DFT results

We ran r²SCAN shifted to the HSE06 gap on Cu2HfSe3 (C2/m) and found that its RI (long-wavelength limit) is 3.01, its optical permittivity ε$_{opt}$ is 9.04, its index of refraction n for 589 nm light is 3.50, its optical birefringence (λ → ∞) is 0.124, its birefringence at a wavelength of 589 nm is 0.274 and its direct-transition absorption onset at α = 1 × 10⁴ cm⁻¹ is 1.63 eV. We ran r²SCAN+rVV10 shifted to the HSE06 gap on orthorhombic K$_6$Po$_2$Se (Immm) and found that its RI (long-wavelength limit) is 1.93, its optical permittivity ε$_{opt}$ is 3.74, its index of refraction n for 589 nm light is 2.10, its optical birefringence (λ → ∞) is 0.003, its birefringence at a wavelength of 589 nm is 0.003 and its direct-transition absorption onset at α = 1 × 10⁴ cm⁻¹ is 2.55 eV. When triclinic C$_{30}$H$_{26}$F$_8$S$_2$ (P-1) is calculated with r²SCAN+rVV10 shifted to the HSE06 gap, the RI (long-wavelength limit) is 1.83, the optical permittivity ε$_{opt}$ is 3.36, the index of refraction n for 589 nm light is 1.92, the optical birefringence (λ → ∞) is 0.491, the birefringence at a wavelength of 589 nm is 0.617 and the Abbe number is 10. When cubic Cs$_2$AgPuCl$_6$ (Fm-3m) is calculated with r²SCAN+rVV10 shifted to the HSE06 gap, the RI (long-wavelength limit) is 1.73, the optical permittivity ε$_{opt}$ is 2.98, the index of refraction n for 589 nm light is 1.75, the Abbe number is 36, the direct-transition absorption onset at α = 1 × 10⁴ cm⁻¹ is 3.52 eV and the computed offset of the absorption onset above the band gap is 0.38 eV.